DFT-r2SCAN run on La2P4O13 (C2/c) finished: G = 36.5 GPa, Young's modulus = 90.1 GPa, Poisson's coefficient ν = 0.23, density = 3.67 g cm⁻³, B = 52.8 GPa, A^U = 0.75
DFT-r2SCAN run on BiLi2SbSe4 (P2/m), 121Sb Mössbauer parameters finished: δIS (Sb, rel. to InSb) = -8.34 mm/s, quadrupole coupling eQV_zz at the Sb site = -0.62 mm/s, electric field gradient (EFG) Vzz at antimony nuclei = 1.41 ×10²¹ V/m², (Vxx − Vyy)/Vzz at the Sb site = 0.22
DFT-r2SCAN run on CrSc6S8 (I4/mmm) finished: worst-axis resistivity scaling figure of merit ρ0 × λ = 18.9 ×10⁻¹⁶ Ω m², current spin polarisation P = -8 %
r2SCAN+rVV10 run on Ba5As2O2 (Ima2) finished: Bader volume averaged over Ba sites = 29.5 Å3, Bader volume averaged over As sites = 49.9 Å3, Bader volume averaged over O sites = 19.0 Å3
DFT-r2SCAN run on Pt2MnGa (P4/mmm) finished: average interband dielectric loss factor ε″ over the 800–2500 nm band = 34
r2SCAN+SOC run on SiS2 (P21/c) finished: valence-band spin splitting = 0.00 meV, spin-splitting coefficient αVB = 0.00 eV Å, energy separation of the spin-split conduction bands = 0.00 meV, CB spin-splitting coefficient α = 0.00 eV Å
DFT-r2SCAN run on Mo8TaTi3 (Immm) finished: unscreened Drude plasma frequency ħω_p = 5.84 eV, lowest unscreened intraband plasma energy over electric-field directions = 4.40 eV, lowest plasmon frequency = 11.00 eV, absorptance averaged over the solar spectrum in the opaque limit = 36 %, visible light transmission (VLT) through a 10 nm film = 14 %, hyperbolic window width = 0.00 eV
r2SCAN+rVV10 shifted to the HSE06 gap run on C14H8O2 (P21/c) finished: direct absorption onset at α = 1 μm⁻¹ = 2.94 eV, calculated absorption onset relative to the band gap = 0.24 eV, direct absorption onset at α = 10 μm⁻¹ = 2.99 eV, α_direct at λ = 589 nm = 0.00 per μm, photovoltaic efficiency limit of a 0.5 μm film from direct optical transitions = 4.7 %
DFT-r2SCAN run on Ni3Hf3Sb4 (I-43d) finished: calculated lowest direct bandgap = 0.84 eV, calculated band gap including spin-orbit coupling = 0.60 eV
r2SCAN+rVV10 shifted to the HSE06 gap run on ordered MgTe0.5S0.5 (P3m1) finished: refractive index at 589 nm (E ⊥ c) = 2.25, refractive index nc at 589 nm = 2.30
DFT-HSE06 run on Mo2KO2Cl7 (C2/c) finished: maximum absolute local magnetic moment on Mo (atomic-sphere integration) = 0.39 μB
DFT-r2SCAN run on Ir4BiS8 (C2/m), 193Ir Mössbauer parameters finished: ⟨δ⟩ relative to Ir metal = -0.41 mm/s